Calculated properties

With DFT (r2SCAN), we obtain for Zr<sub>3</sub>VP<sub>4</sub> (P3m1) a wavenumber of the lowest-lying optical phonon at the Brillouin zone centre (negative if imaginary) of 111.8 cm-1.
Calculations on CdHg<sub>3</sub>ZnS<sub>5</sub> (R3m) (at 1 GPa) with BEEF-vdW yield a V/N of 25.5 Å³ per atom.